Computed values

Crystal	Space group	Case	Method	Remark	Result
diffusion of the interstitial O along the (211) twin boundary in C11b MoSi2	-	-	RPBE	not checked against measurements	migration barrier (along [1-20]) 1.01 eV; migration barrier (along [21-5]) 1.01 eV; migration barrier in the easiest direction minus the bulk's 0.20 eV; migration barrier in the easiest direction minus the bulk's, plus the segregation energy -1.71 eV
amorphous Ga2O3	-	O atom (bonded to 3 Ga; 2.73 Å from the defect) at an O vacancy holding one H (charge -1; as H on metal; the missing O was bonded to 3 Ga; nearest metals Ga at 1.9 Å, Ga at 1.9 Å, Ga at 2.0 Å, Ga at 2.6 Å and Ga at 3.2 Å)	HSE06 on r2SCAN geometries	such values missed their lab check; a learned potential made the glass; metals trap two of the electrons	quadrupole coupling C_Q of ¹⁷O 5.28 MHz
α-Al₂O₃	R-3c	Mg_Al–Zn_Al center, charge -1, spin 1/2, about C1 symmetry, nucleus: Mg with 6 O at 1.93 to 2.09 Å, part of the defect, 1.98 Å from the atom with the most spin	r2SCAN on HSE06 geometries	HSE06, which gave the structure, may spread the hole too far; the sign means little, as η is near 1	quadrupole coupling eQVzz/h of ²⁵Mg 3.90 MHz
free-standing 6-cation-layer film of BCT-ZnO (P42/mnm) with (100) faces	-	indexing cell 5.5 × 5.5 × 3.3 Å, surface cell 2×1, HF coverage per face: 2 per 36 Å²	r2SCAN+rVV10	not checked against measurements; sensitive to the arrangement of H; the k-mesh can miss a band edge	electron affinity (from the bulk band edge, mean of both faces) 5.94 eV
SiH₂Cl₂* → SiHCl₂* + H* on Cl-precovered, Si-terminated Mo₃Si(110) (8.9 Cl/nm²)	-	A = 1.35 nm²	rev-vdW-DF2	the barrier may be too low, as DFT didn't follow the whole path	Si-H distance in the transition state (breaking bond) 1.70 Å; magnitude of the transition state's imaginary frequency (rigid slab) 95 cm-1; net Bader charge on the adsorbate in the transition state -0.09 e; zero-point correction to the forward barrier -0.02 eV
amorphous phase of In-Ga-Zn-O with 5:1:6 cation stoichiometry	-	O atom (bonded to 1 In and 3 Zn; 3.78 Å from the defect) at an O vacancy holding one H (charge +1; as H on metal; the missing O was bonded to 2 In and 2 Zn; nearest metals Zn at 1.7 Å, In at 2.0 Å, In at 2.6 Å, Zn at 2.8 Å and Zn at 3.0 Å)	LAK on r2SCAN geometries	such values missed their lab check; a learned potential made the glass	quadrupole coupling C_Q of ¹⁷O -1.43 MHz
OsAl	Pm-3m	Co migration by the vacancy mechanism, on Al's site, paired with a vacancy of Al	PBEsol on r2SCAN geometries	not checked against measurements; in the lowest pair an atom of Os has filled the Al vacancy and left its own site empty	solute-vacancy binding energy (positive if they attract) 0.33 eV
amorphous In-Ga-Zn oxide (In:Ga:Zn = 2:1:2)	-	O atom (bonded to 3 In; 3.61 Å from the defect) at an O vacancy (charge +2; the missing O was bonded to 2 In, 1 Ga and 1 Zn; nearest metals Ga at 1.6 Å, Zn at 2.1 Å, In at 2.6 Å, In at 2.8 Å and Zn at 3.4 Å)	DFT-r2SCAN	such values missed their lab check; a learned potential made the glass	quadrupole coupling C_Q of ¹⁷O 3.73 MHz; field-gradient asymmetry η 0.53
Ge substituting for Al at the Σ5 (310)[001] symmetric tilt grain boundary in θ-CuAl2	-	one solute atom per 0.91 nm²	DFT-r2SCAN	not checked against measurements	Rice-Wang change in the work of separation per solute atom (negative if embrittling) (solute at its most stable site on either fracture surface) -0.59 eV; change in the work of separation per area (solute at its most stable site on either fracture surface) -0.10 J/m²; free-surface segregation energy from a substitutional site in bulk CuAl2 (negative if bound) (solute at its most stable site on either fracture surface) -0.76 eV
AlN	-	S_N–V_Al center, charge 0, spin 1, about Cs symmetry, nucleus: Al with 3 N at 1.86 to 1.87 Å and 1 S at 2.25 Å, 3.83 Å from the atom with the most spin, mean of 2 alike	r2SCAN on HSE06 geometries	-	quadrupole coupling eQVzz/h of ²⁷Al 8.78 MHz; net spin on the atom (in its Voronoi cell) 0.011 electrons
amorphous phase of In-Ga-Zn-O with 3:1:2 cation stoichiometry	-	O atom (bonded to 3 In and 1 Zn; 2.47 Å from the defect) at an O vacancy with one H 3.6 Å away (charge -1; as H on metal; the missing O was bonded to 3 In and 1 Ga; the metals nearest to the vacant site are Zn at 1.5 Å, Ga at 1.6 Å, In at 2.5 Å, Zn at 2.8 Å and Zn at 3.5 Å)	DFT-r2SCAN	not checked against measurements; a learned potential made the glass; it may ionize in a larger cell; metals trap two of the electrons, and in HSE06 such forms are almost never as stable as charge +1; without the cell's charged background, about 0.2 eV higher per unit of positive charge; with the core hole its sign may differ	initial-state O 1s binding-energy shift (relative to its element's mean in the defect-free film) -0.15 eV; initial-state O 1s binding-energy shift (relative to the same atom without the defect) -0.36 eV
surface of amorphous HfO₂, initially bare, where 0.8 O per nm² are each replaced by 2 Cl	-	recoil ejection of Hf from the surface, Hf launched straight out along the surface normal, 5×Hf-O + 1×Hf-Cl bonds, 1.50 Å under the highest atom, A = 1.19 nm², T = 0 K	r2SCAN molecular dynamics	not checked against measurements; may be off, as the trajectory didn't conserve energy well; it passes close to another atom; a learned potential made the glass	threshold recoil energy (at which the Hf leaves as HfClO2) 18.6 eV
bixbyite In₂O₃	-	Ni_In defect, In site of S₆ symmetry, q = -1, 2 unpaired e⁻, no free-carrier scattering, n_d = 1×10²⁰ cm⁻³	HSE06 (partly with r2SCAN force constants) + T-matrix and Boltzmann transport	the same calculation in r2SCAN missed its lab check on dopants that give free carriers; the defect's scattering is probably a little low; leaves out scattering by the defect's spin or reorientation	mean phonon-defect scattering rate (0.5 THz) 0.0066 ns⁻¹; mean phonon-defect scattering rate (1 THz) 0.10 ns⁻¹; mean phonon-defect scattering rate (1.5 THz) 0.51 ns⁻¹; mean phonon-defect scattering rate (2 THz) 1.7 ns⁻¹; mean phonon-defect scattering rate (3 THz) 19 ns⁻¹; mean phonon-defect scattering rate (4 THz) 32 ns⁻¹
amorphous gallium zinc oxide with an atomic Ga:Zn ratio of 1:1	-	O atom (bonded to 2 Ga and 1 Zn; 3.02 Å from the defect) at interstitial H (charge -1; as a hydroxyl; nearest metals Zn at 2.4 Å, Ga at 2.5 Å, Ga at 2.6 Å, Zn at 2.6 Å and Ga at 2.9 Å)	LAK on r2SCAN geometries	such values missed their lab check; a learned potential made the glass; metals trap two of the electrons	quadrupole coupling C_Q of ¹⁷O 4.31 MHz
MoC	P-6m2	Ga migration by the vacancy mechanism, on C's site, paired with a vacancy of C	DFT-r2SCAN	-	Bader charge of Ga (in the lowest state) -0.21 e; magnetic moment of Ga (in the lowest state) 0 μB; relaxation volume (in the lowest state) 10.6 Å³; shortest Ga-Mo distance (in the lowest state) 2.33 Å; shortest Ga-C distance (in the lowest state) 2.82 Å
bixbyite Y₂O₃	-	Cu_Y defect, Y site surrounded by 6 O atoms averaging 2.28 Å away, m_tot(q = 0) = 2 μB, m_tot(q = -1) = 1 μB, q = 0 not in its ground-state configuration	DD-r2SCAN	the host also self-traps holes; such values missed their lab check	emission width at 0 K (hole capture at charge -1) 0.50 eV
amorphous In-Ga-Zn oxide (In:Ga:Zn = 5:1:3)	-	Zn atom (bonded to 3 O; to 4 O without the defect; 2.59 Å from the defect) at an O vacancy (charge 0; the missing O was bonded to 2 In, 1 Ga and 1 Zn; nearest metals In at 1.7 Å, In at 1.9 Å, Zn at 2.6 Å, Ga at 3.2 Å and Ga at 3.3 Å)	LAK on r2SCAN geometries	such values missed their lab check; a learned potential made the glass	quadrupole coupling C_Q of ⁶⁷Zn 57.8 MHz
diamond:Bi (Fd-3m host, 0.781% Bi occupancy of the C sites, 1.4×10²¹ dopants per cm³)	-	periodic dopants in the neutral charge state, lattice vectors of the r2SCAN-relaxed undoped host, spin-orbit effects omitted	DFT-r2SCAN	not checked against measurements; its carriers are neither clearly free nor bound	dopant scattering potential for electrons (rms matrix element times cell volume, between states 0.88 Å⁻¹ apart and 0.00 eV from the band edge) 18 eV Å³
CH₂OH* dissociating to CH₂* + OH* on Al/Cu-terminated η2 CuAl(001) in the b < c < a axis convention	-	-	rev-vdW-DF2	not checked against measurements	reaction energy (each species adsorbed separately) -1.10 eV
cubic Rh	Fm-3m	(111) cleavage through a layer of substitutional Cr on Rh sites, Γ_Cr = 4.0 nm⁻² (1 per 4 primitive 2D cells), cell charge q = 0, cleaved between atomic planes spaced by 2.19 Å	RPBE on rescaled r2SCAN geometries	not checked against measurements	relaxed work of separation (both faces together) 3.81 J/m²
short-circuited metal-insulator-metal stack of Ir(110), tetragonal P42/nmc Hf₀.₅Zr₀.₅O₂(100) and Ir(110)	-	8 cation planes thick, ordered alloy, clamped to the polar phase's lattice, pseudocubic indices, fourfold axis in the plane along the polar phase's long axis, fcc Ir strained to fit the film, abrupt single-domain model, at the narrower of its two interfaces	r2SCAN+rVV10	not checked against measurements; the film reconstructed here	areal density of contacts from the film's O to the electrode's Ir 7.6 per nm²; shortest length of contacts from the film's O to the electrode's Ir 2.00 Å; mean length of contacts from the film's O to the electrode's Ir 2.03 Å; areal density of contacts from the film's Zr to the electrode's Ir 8.8 per nm²; shortest length of contacts from the film's Zr to the electrode's Ir 2.72 Å; mean length of contacts from the film's Zr to the electrode's Ir 3.22 Å
Ru(0001), with a quarter layer of O in hcp hollows (2×2)	-	recoil ejection of O from the surface, kick 50° from the outward normal at a random open azimuth to the O atom, which has 3 O-Ru bonds to the surface and is outermost, 1.01 nm² cell at 0 K, one trajectory after a recoil of 13.49 eV	r2SCAN molecular dynamics	-	greatest force pulling the O back 4.36 eV/Å; rise of the O at the greatest force 0.87 Å; angle of its flight from the normal (as the O comes clear) 76 degrees; kinetic energy of its lateral motion (as the O comes clear) 7.07 eV; kinetic energy of the slab (as the O comes clear) 0.16 eV; largest displacement in the slab (as the O comes clear) 0.14 Å
Si0.5Ge0.5(100)-(2×1), with one H on each dimer atom	-	etch step (*Ge)(*Si)(*SiH)GeF + HF(g) → (*Ge)(*SiH)GeF2 + *SiH (HF breaking the Ge-Si back bond), at the Ge that starts bonded to F at 1.77, Si at 2.40, Si at 2.46 and Ge at 2.44 Å, whose 2.40 Å bond breaks, 1.22 nm² cell	rev-vdW-DF2//r2SCAN+rVV10	not checked against measurements; one random arrangement of the alloy	adsorption energy before reaction (negative if bound) -0.52 eV; reaction energy (from the separated reactants to the product) -0.09 eV
tetragonal Zr₂Si	I4/mcm	Oᵢ–V_Zr center	r2SCAN + defect scattering theory	not checked against measurements	residual resistivity in the dilute limit (averaged over directions) 75.7 μΩ cm per at.%; residual resistivity in the dilute limit (along a) 98.0 μΩ cm per at.%; residual resistivity in the dilute limit (along c) 31.1 μΩ cm per at.%